| formula | space group | theory | remark | formation energy per atom [eV atom⁻¹] |
|---|---|---|---|---|
| NiPdZn10 | Imm2 | SevenNet-l3i5 (machine-learned potential) | - | -0.19 |
| hexagonal InSc₄GeC₂ | P6̄m2 | HSE | doubtful: it includes the strain energy of another functional's geometry | -0.74 |
| trigonal Cu₃YP₂ | P3̄m1 | r²SCAN | - | -0.65 |
| monoclinic Cd₃S₂O | Cc | r²SCAN | - | -0.90 |
| hexagonal Ba₃Na₃AsSb₂ | P6̄2m | GGA-PBEsol | - | -0.86 |
| orthorhombic Al₃Co₃Ru₃ZrHf₂ | Imm2 | HSE | - | -0.72 |
| tetragonal ZnCa₄Sr₃ | P4/mmm | GGA-PBEsol | - | -0.02 |
| hexagonal RuScSi | - | r2SCAN+SOC | doubtful: it includes the strain energy of another functional's geometry | -0.98 |